Calculated properties

[rev-vdW-DF2] decomposition of the IrI adsorbate to Ir and I adatoms on iridium (111): Ir-I distance in the transition state (breaking bond) = 3.20 Å, magnitude of the transition state's imaginary frequency (rigid slab) = 20 cm-1, net Bader charge on the adsorbate in the transition state = -0.07 e, zero-point correction to the forward barrier = -0.01 eV
[CCSD(T)//PBE0-D3(BJ)] gas-phase reaction Mg(dmp)2 → Mg(dmp) + dmp, dmp: 3-dimethylaminopropyl (remark: not checked against measurements): bond dissociation enthalpy at 298 K = 329.7 kJ/mol
[optB88-vdW//rev-vdW-DF2] Ti(CH3CH(CH3)O) adsorbed on Si-terminated C54-TiSi2(111) (remark: the same calculation in rev-vdW-DF2 missed its lab check): formation energy (against Ti(s), CH4(g), H2O(g) and H2(g)) = -0.31 eV
[rev-vdW-DF2] Mo(HN(CH3)2)(N(CH3)2)2N adsorbed on Mo/N-terminated β-Mo2N(001): net Bader charge on the adsorbate = -0.63 e, work function change on adsorption (one adsorbate per 1.62 nm²) = -1.22 eV, highest harmonic wavenumber of the adsorbate = 3364 cm-1